{"compound": "MgO", "space_group": "Fm-3m", "system": "Ti on Mg's site, charge +1, 1 unpaired electron, no free-carrier scattering, 1e20 defects/cm³", "method": "r2SCAN + T-matrix and Boltzmann transport", "remark": "this method missed its lab check on dopants that give free carriers; the defect's scattering is probably a little low; leaves out scattering by the defect's spin or reorientation", "κ_lat(200 K) [W/m·K]": 75.0, "κ_lat(400 K) [W/m·K]": 35.4, "κ_lat(600 K) [W/m·K]": 22.6}
{"compound": "CH2CH* dissociation to CH2C* + H* at the (100) surface of iridium", "method": "harmonic transition-state theory on r2SCAN+rVV10//rev-vdW-DF2", "remark": "the same calculation in rev-vdW-DF2 missed its lab check on barriers", "lg(k_fwd/s⁻¹) at 200 °C": 5.7, "lg(k_fwd/s⁻¹) at 300 °C": 7.1, "lg(k_fwd/s⁻¹) at 400 °C": 8.1, "lg(k_rev/s⁻¹) at 300 °C, site-normalised, unit coverages": 3.9}
{"compound": "zero-bias MIM junction of FE Hf0.5Zr0.5O2(001) (Pca2_1) with Mo(110) on both sides", "system": "8 cation planes thick, ordered alloy, bcc Mo strained to fit the film, abrupt single-domain model, polarization counted from cubic fluorite, with Ti in place of the metal of the electrode's first plane at its top interface, polarized toward the top interface, at the interface that the polarization points away from", "method": "r2SCAN+rVV10", "remark": "not checked against measurements", "film–electrode spacing, measured from the outermost cations to the first electrode plane [Å]": 2.75, "buckling of the first electrode layer [Å]": 0.28, "Q_Bader/A of the electrode's nearer half [e/nm²]": 2.76, "mean Bader charge on the outermost oxygen atoms of the film [e]": -1.25, "maximum protrusion of film oxygen beyond the film's outermost cations [Å]": 1.45}
{"compound": "clean (0001) surface of ruthenium", "system": "surface Ru atom (bonded to 9 Ru, and to O of the adsorbate; level with the adsorbate-free surface's top heavy atom; one of 2 alike) beside intact adsorbed Si(nPr)(OMe)3, 0.63 nm⁻² coverage", "method": "r2SCAN ΔSCF on r2SCAN+rVV10 geometries", "remark": "its lab check passed, but had no case like this", "binding energy of the Ru 3d5/2 photoemission line (zero at the Fermi level, calibrated using one measured line) [eV]": 279.78, "Ru 3d5/2 binding energy shift relative to the substrate peak [eV]": -0.21, "Ru 3d5/2 XPS shift due to initial-state effects, measured from the substrate's own peak [eV]": -0.15, "final-state relaxation term in BE(Ru 3d5/2) − BE(substrate Ru 3d5/2) [eV]": -0.06}
{"compound": "4H-SiC", "system": "pair made of a vanadium atom occupying a Si lattice site and a Si-on-C antisite defect, 4H polytype, charge +2, spin 1/2, on the hexagonal site of C and the hexagonal site of Si, about Cs symmetry, nucleus: Si with 4 C at 1.82 to 1.95 Å and 1 V at 2.42 Å, 2.42 Å from the atom with the most spin, mean of 2 alike", "method": "DD-PBE0 on HSE06 geometries", "remark": "the isotropic part lacks core polarization", "isotropic HFCC of ²⁹Si [MHz]": 3.29, "axial component b of the ²⁹Si hyperfine tensor (A∥ = a + 2b) [MHz]": -1.29}
{"compound": "hydroxylated m-HfO2(-111) slab with 2.3 singly coordinated and 2.3 bridge-bonded OH groups per nm² of surface", "system": "C atom (bonded to O and Cr, and to O of the surface) of intact adsorbed Cr(CO)6, 0.76 nm⁻² coverage", "method": "HSE06 ΔSCF on r2SCAN+rVV10 geometries", "remark": "not checked against measurements; a bond of the surface opens; less sure, as electrons probably drifted into a level that the hole pulls down", "ΔEB(C 1s) referenced to gas-phase Cr(CO)6 (C bonded to O and Cr) [eV]": -1.30}
{"compound": "the reaction Ta(CH3)3(NH2)Cl2* → Ta(CH3)2(NH2)Cl2* + CH3* on N-terminated ε-TaN(10-11)", "method": "RPBE//rev-vdW-DF2", "remark": "a bond is so stretched that an adsorbate may be little more than its pieces; a pose with a barely broken bond is lower; no saddle was found on the path; further bonds break past the saddle", "proposed-path barrier height above the adsorbed initial state [eV]": 0.00}
{"compound": "Ga-Zn-O in the amorphous phase (Ga:Zn at. ratio 1:2)", "system": "hydroxyl's O at interstitial H (charge +1)", "method": "r2SCAN with half a core hole", "remark": "such values missed their lab check; a learned potential made the glass; most sites include a lasting rearrangement of the glass", "O K-edge onset (σ = 0.25 Mb, 1 eV broadening, calibrated to expt. ZnO peak, avg. of 27 sites) [eV]": 533.96, "27-site minimum of the O K-shell photoabsorption threshold Eth (0.25 Mb crossing, 1 eV smearing, calibrated to the experimental ZnO peak position) [eV]": 533.39, "max E_onset of the O K edge (27 sites, σ_abs = 0.25 Mb, broadening 1 eV, aligned to exp. ZnO peak) [eV]": 534.61, "1σ width of the distribution of O K-edge absorption onset energies over 27 sites [eV]": 0.37, "mean E_onset at the O K edge (7 sites bonded to 1 Ga + 1 Zn, threshold 0.25 Mb, broadening 1 eV, calibrated to expt. ZnO peak) [eV]": 533.89, "mean E_onset at the O K edge (6 sites bonded to 1 Ga + 2 Zn, threshold 0.25 Mb, broadening 1 eV, calibrated to expt. ZnO peak) [eV]": 534.16}
{"compound": "single iron adatom at an A-type step, with its square microfacet, on Au(111)", "method": "transition-state theory on r2SCAN+rVV10", "remark": "this method missed its lab check on barriers; the adatom is metastable, as it's lower once it enters or rearranges the surface", "rate constant k(25 °C) per path for descent of the step by hopping [s⁻¹]": 31000, "rate constant k(100 °C) per path for descent of the step by hopping [s⁻¹]": 1.3e+06, "rate constant k(250 °C) per path for descent of the step by hopping [s⁻¹]": 8.8e+07, "rate constant k(400 °C) per path for descent of the step by hopping [s⁻¹]": 9.2e+08}
{"compound": "GaP", "space_group": "F-43m", "system": "recoiling P atom, bonded to 4 Ga, 144-atom cell at 0 K, kicked along [0.75 0.4 1], 54° from pointing at a bonded neighbour, on a line that passes 1.3 Å from the P atom 3.6 Å ahead", "method": "r2SCAN molecular dynamics", "peak displacement of the struck atom (17.2 eV recoil) [Å]": 5.78, "peak displacement of the struck atom (18.8 eV recoil) [Å]": 5.36, "peak displacement of the struck atom (20.6 eV recoil) [Å]": 6.79}
{"compound": "hexagonal NbN", "space_group": "P-6m2", "system": "vacancy-assisted Ag migration, substituting for Nb, as a complex with a vacant Nb site", "method": "r2SCAN", "Bader charge of Ag in the lowest-energy configuration [e]": 0.37, "μ(Ag) in the lowest-energy state [μB]": 0, "relaxation volume in the lowest-energy state [Å3]": -2.7, "nearest silver-nitrogen separation in the lowest-energy state [Å]": 2.34, "nearest silver-niobium separation in the lowest-energy state [Å]": 2.82}
{"compound": "amorphous 3:2:1 indium-gallium-zinc oxide", "system": "O atom (neighbours In at 2.02 Å (which has 4 O), In at 2.09 Å (5 O), In at 2.16 Å (5 O); 2.61 Å from the defect) at an O vacancy (charge 0; the missing O was bonded to 1 In, 1 Ga and 1 Zn; nearest metals Zn at 1.6 Å, Ga at 1.6 Å, In at 2.2 Å, Ga at 3.2 Å and Ga at 3.7 Å)", "method": "r2SCAN with half a core hole", "remark": "such values missed their lab check; a learned potential made the glass", "ΔE_onset (O K-edge XAS, relative to the same atom without the defect) [eV]": -0.46, "ΔE_centroid (O K-edge XAS, relative to the same atom without the defect) [eV]": -0.16}